DFT results

* CdBeTe$_2$ [P$\bar{4}$m2, No. 115]: r2SCAN+rVV10 calculated Kane energy of the transition across the least direct gap 8.51 eV
* BaAl2O(BO3)2 [R32], gap: HSE06, wavelength: 420, thickness: 500: r2SCAN calculated Kane energy of the transition across the least direct gap 0.41 eV